Simulation summary

When Zr_Al (site 1 of 2) in D022 Al₃Nb (on 1 of 27 sublattice sites) is calculated with r2SCAN meta-GGA, the density of states within about 0.4 eV of the Fermi energy is 0.185 states/eV per atom.

When neutral Oᵢ in cubic AlRh₂Mg (Fm-3m) (simulation box of 32 atoms) is calculated with r2SCAN meta-GGA, the density of states within about 0.4 eV of the Fermi energy is 0.276 states/eV per atom.

We ran r2SCAN+SOC on In_Cd in rhombohedral SnCdAsSb (R3m) (on 1 of 7 sublattice sites) and found that its density of states within about 0.4 eV of the Fermi energy is 0.144 states/eV per atom.

We ran DFT (PBEsol) on neutral V_Sr in tetragonal Al₃GaAu₄Sr₂ (P-4m2) (simulation box of 30 atoms) and found that its density of states within about 0.4 eV of the Fermi energy is 0.477 states/eV per atom.

When triclinic WTaS₃Te (P1) is calculated with MVS, the density of states within about 0.4 eV of the Fermi energy is 0.398 states/eV per atom.

We ran mTASK on Zr2Pt2SSe7 (P3m1) and found that its density of states within about 0.4 eV of the Fermi energy is 0.099 states/eV per atom.

We ran vdW-DF2 on orthorhombic Ag₅In₃ (Amm2) and found that its density of states within about 0.4 eV of the Fermi energy is 0.279 states/eV per atom.

We ran r2SCAN-L on Zr_W in δ-WN (P-6m2) (on 1 of 18 sublattice sites) and found that its density of states within about 0.4 eV of the Fermi energy is 0.510 states/eV per atom.

We ran r2SCAN meta-GGA on Cr_Fe (site 2 of 3) in rhombohedral GaFe (R-3m) (on 1 of 13 sublattice sites) and found that its density of states within about 0.4 eV of the Fermi energy is 0.529 states/eV per atom, its spin polarisation of the electronic states near the Fermi level is -29.42 %, its net magnetic moment of the simulation cell (spin only) is 28.56 Bohr magnetons and its maximum spin magnetic moment on a single atom is 2.639 Bohr magnetons.

When Ir_Co in cubic CoLa₄Mg (F-43m) (on 1 of 4 sublattice sites) is calculated with HSEsol, the density of states within about 0.4 eV of the Fermi energy is 0.795 states/eV per atom.

We ran r2SCAN meta-GGA on a neutral Y vacancy in Y2GaSnGe (P21/m) (30-atom cell) and found that its density of states within about 0.4 eV of the Fermi energy is 0.520 states/eV per atom.

We ran r2SCAN meta-GGA on rhombohedral Pt₃Mg₂Si (R-3m) and found that its density of states within about 0.4 eV of the Fermi energy is 0.245 states/eV per atom, its modulus of rigidity (Hill average) is 73.03 GPa, its modulus of elasticity (Hill average) is 191.1 GPa, its C11 is 293.3 GPa, its C12 is 102.5 GPa and its C13 is 97.62 GPa.

We ran r2SCAN meta-GGA on Mn_Sn in NiAs-type CuSn (P6₃/mmc) (on 1 of 16 sublattice sites) and found that its density of states within about 0.4 eV of the Fermi energy is 0.306 states/eV per atom, its spin polarisation of the electronic states near the Fermi level is -3.30 %, its net magnetic moment of the simulation cell (spin only) is 4.644 Bohr magnetons and its maximum spin magnetic moment on a single atom is 4.434 Bohr magnetons.

When F_O in cubic Cu₃YO₄ (Pm-3n) (on 1 of 16 sublattice sites) is calculated with AM05, the density of states within about 0.4 eV of the Fermi energy is 0.394 states/eV per atom.

When tetragonal Ga₂InTi₅ (I4/mcm) is calculated with DFT (PBEsol), the density of states within about 0.4 eV of the Fermi energy is 1.271 states/eV per atom.

We ran r2SCAN meta-GGA on monoclinic InTiHf₂C (P2/m) and found that its density of states within about 0.4 eV of the Fermi energy is 0.625 states/eV per atom.

When monoclinic Au₆Pd₃Mn₂ (C2/m) is calculated with optPBE-vdW, the density of states within about 0.4 eV of the Fermi energy is 0.394 states/eV per atom, the spin polarisation of the electronic states near the Fermi level is -25.48 % and the maximum spin magnetic moment on a single atom is 3.904 Bohr magnetons.

We ran HSE06 hybrid DFT on neutral Hᵢ in tetragonal In₆ZnBa (P4/mmm) (simulation box of 32 atoms) and found that its density of states within about 0.4 eV of the Fermi energy is 0.254 states/eV per atom.

When a neutral Pd vacancy (site 3 of 4) in ZrMn2Pd9 (P4/mmm) (24-atom cell) is calculated with DFT (PBEsol), the density of states within about 0.4 eV of the Fermi energy is 0.719 states/eV per atom, the spin polarisation of the electronic states near the Fermi level is 10.15 %, the net magnetic moment of the simulation cell (spin only) is 16.61 Bohr magnetons and the maximum spin magnetic moment on a single atom is 3.951 Bohr magnetons.

We ran MS1 on Zr_V in tetragonal V₂Ti₂GeSi (P4mm) (on 1 of 8 sublattice sites) and found that its density of states within about 0.4 eV of the Fermi energy is 0.607 states/eV per atom.

When Pd_Ni (next to 3 Al, 1 Cu, 3 Ni and 4 Ti) in trigonal Al₂CuNi₃Ti₂ (P3m1) (on 1 of 12 sublattice sites) is calculated with DFT (PBEsol), the density of states within about 0.4 eV of the Fermi energy is 0.606 states/eV per atom.

We ran SOGGA11 on a neutral Ga-on-Ag antisite in LaAu4AgGa2 (R-3m) (32-atom cell) and found that its density of states within about 0.4 eV of the Fermi energy is 0.378 states/eV per atom.

When Ag substituting for Pt in fluorite-type PtAl2 (Fm-3m) (1 in 8) is calculated with r2SCAN meta-GGA, the density of states within about 0.4 eV of the Fermi energy is 0.365 states/eV per atom.

When a neutral Ir-on-Zn antisite in Hf4Ir3Zn (I4/mmm) (32-atom cell) is calculated with MGGAC, the density of states within about 0.4 eV of the Fermi energy is 0.545 states/eV per atom.